Computed values

Task: estimate the r²SCAN result for Ca₂Mg(BO₃)₂ (space group #166).
Answer: net magnetic moment μ 0.0 μB per atom

Q: What does r2SCAN+rVV10, averaged at 300 K give for In₅P₃S₂Br₂ (space group #44)?
A: The avg. mh* is 0.41 m_e.

Task: estimate the r²SCAN result for BaCrS₃ (space group #194) (remark: the magnetic order is undecided).
Answer: net magnetic moment μ 0.0 μB per atom

Q: What does HSE give for tetragonal YOCl?
A: The electronic dielectric constant is 3.84, the min ω_opt(Γ) is 90 cm^-1 and the ω_max(Γ) with LO–TO splitting is 594 cm^-1.

Q: What does GGA-PBEsol give for Hg₃Pb (space group #65)?
A: The net magnetic moment μ is 0.0 μB per atom.

Task: estimate the r²SCAN result for Ta₂WCN₂ (space group #6).
Answer: atomic volume 11 Å³ per atom

Task: estimate the GGA-PBE result for ScMgIn₄ (space group #123).
Answer: atomic volume 23 Å³ per atom

Task: estimate the r²SCAN result for the (21-30) surface of BeTe (space group P63mc).
Answer: specific surface energy 0.5 J m-2

Q: What does GGA-PBEsol give for L12 ZrIr₃ (space group #221)?
A: The phonon-limited resistivity along the most conductive direction at room temperature is 10.24 μΩ·cm, the ratio of the largest to the smallest principal resistivity is 1.00, the phonon-limited electrical resistivity at 77 K from the Ziman formula is 1.60 μΩ·cm, the temperature coefficient of the phonon-limited resistivity at room temperature is 0.36 % per K, the τ_Drude(300 K) is 12.3 fs and the unscreened plasma energy ħω_p calculated with the PBEsol functional is 6.23 eV.

Q: What does a learned potential give for ScHfC₂ (space group #166) (pair: Hf Sc)?
A: The energy cost of the most favorable two-atom site exchange (ML potential) is 0.08 eV and the ML-potential energy of the most stable other small-cell ordering relative to this one is -1 meV/atom.

Q: What does r2SCAN's bands fitted to HSE06's (with spin-orbit coupling) give for Cs₂Ni₃S₄ (space group #69) (temperature: 600, bands: hse06, carriers: electrons, doping: 21)?
A: The band gap used in the calculation (HSE06 with spin-orbit coupling) is 2.41 eV.

Q: What does r²SCAN give for Zr₄ZnP (space group #124)?
A: The net magnetic moment μ is 0.0 μB per atom.